DFT results

When ordered PtSe0.25S0.75 (space group #121) is calculated with LDA, the average volume per atom is 18.6 Å3/atom.

When Ti2TaMo3 (space group Cmmm) is calculated with PBEsol, the average volume per atom is 15.7 Å3/atom.

We ran HSE06 on the beryllium mercury lead arsenide BeHgPb2As4 (space group #121) and found that its average volume per atom is 26.3 Å3/atom.

We ran r2SCAN on SrCdZn (space group P4/nmm) and found that its average volume per atom is 27.3 Å3/atom.